TaSe2Br2 (C2/m)
functional: HSE06
calculated smallest direct gap: 1.60 eV
calculated band gap in the presence of spin-orbit coupling: 1.50 eV

tetragonal LiInI2 (I-42d), (312) slab
functional: r2SCAN+rVV10
remark: perhaps lowered by a distortion
surface energy σ: 0.18 J m⁻²

hexagonal Sc6CoTe2 (P-62m), (10-10) slab
functional: r2SCAN+rVV10
work function Φ: 3.27 eV

triclinic IrZn16Ge8Si8As31 (P1)
functional: r2SCANh
magnetization M: 0.00 μB per atom

MoB (Pnma)
functional: r²SCAN
calculated density: 8.57 g cm⁻³
energy above the convex hull of competing phases: 41 meV/atom
E_coh: 6.38 eV per atom
density of states at the Fermi level: 0.52 per eV per atom
expt.: MoB (phase not stated): density = 8.65 g/cm³ (293 K)

cubic Sm3Ni3Sb4 (I-43d)
functional: r²SCAN
K0: 85 GPa

tetragonal Ag2AlBSe4 (I-4)
functional: r2SCAN+rVV10
calculated density: 5.48 g cm⁻³
energy above the convex hull of competing phases: 33 meV/atom
E_coh: 3.80 eV per atom

monoclinic barium platinate (C2/m)
functional: r²SCAN
⟨γ⟩_Wulff: 0.65 J m⁻²
dominant facet family's share of the equilibrium crystal shape (ECS) area: 51 %
equilibrium morphology flatness: 1.07
Wulff shape elongation: 3.35
Wadell sphericity of the Wulff polyhedron: 0.78
formation energy of a 5 nm nanoparticle: -1.618 eV per atom

monoclinic monocalcium aluminate (P21/m)
functional: r²SCAN
calculated density: 3.48 g cm⁻³
energy above the convex hull of competing phases: 13 meV/atom
E_coh: 6.26 eV per atom
expt.: CaAl2O4 (P21/c): density = 2.98 g/cm³ (printed as relative density)

Fe2O(NO3)4 (Fdd2)
functional: r2SCAN+U+rVV10
heat of formation: -0.63 eV per atom

tetragonal LiInHfS4 (P4122), (111) slab
functional: r2SCAN+rVV10
surface energy σ: 0.72 J m⁻²

tetragonal MgNiO2 (P4/mmm)
functional: r2SCAN+U
K0: 189 GPa

hexagonal Zr3Fe5Al (P63/mmc)
functional: r²SCAN
remark: the magnetic order is undecided
magnetization M: 0.41 μB per atom

monoclinic NbWO5 (C2/m)
functional: r2SCAN+U
volume per atom: 13.8 Å^3/atom

rhombohedral In14Ga13As2P27 (R3)
functional: r2SCANh
heat of formation: -0.39 eV per atom

trigonal LaPaNi2Si2 (P-3m1), (10-13) slab, NM calculation
functional: r²SCAN
work function Φ: 3.00 eV

orthorhombic Sr3Ir8Ge7Si (Amm2)
functional: r²SCAN
magnetization M: 0.00 μB per atom

rhombohedral BaGdO2 (R-3m), neutral vacancy on the O sublattice (V_{O})
functional: r²SCAN
vacancy-induced change in total magnetic moment: 0.23 μB

Be3TeSe2 (P61)
functional: r2SCAN+rVV10
volume per atom: 18.8 Å^3/atom

Mg2Zn16P6Se9 (F222)
functional: r²SCAN
high-frequency dielectric constant ε∞ (r2SCAN): 8.05

monoclinic RhSiSe (P21/c)
functional: r²SCAN
K0: 139 GPa

Fe2GaV3O12 (Cmcm)
functional: r2SCAN+U
magnetization M: 0.00 μB per atom

Ta5C4N (R3m)
functional: r²SCAN
magnetization M: 0.00 μB per atom

cubic Mg2Sn3O8 (P4332)
functional: r²SCAN
K0: 110 GPa

BaSrCaMoO6 (F-43m)
functional: HSE06
calculated bandgap energy: 3.44 eV

orthorhombic W3ReC4 (Pmm2)
functional: r²SCAN
volume per atom: 10.3 Å^3/atom

monoclinic thallium pyrophosphate (C2/c), NM calculation
functional: r²SCAN
volume per atom: 16.9 Å^3/atom

Tc3Ge2As (P212121)
functional: r2SCAN+rVV10
shear modulus G: 63 GPa
Young's modulus: 171 GPa

trigonal Bi3GaAl2Mo2Se13 (P312)
functional: HSE06+D3
volume per atom: 24.4 Å^3/atom

cubic Zr8Co7Bi8 (F-43m), neutral vacancy on the Zr sublattice (V_{Zr}), Zr-rich growth conditions
functional: r²SCAN
defect formation enthalpy ΔHf: 0.46 eV

trigonal Ca3LaH9 (P-3m1)
functional: r²SCAN
calculated bandgap energy: 1.18 eV

monoclinic BaSnS2 (P21/c)
functional: r²SCAN
heat of formation: -1.51 eV per atom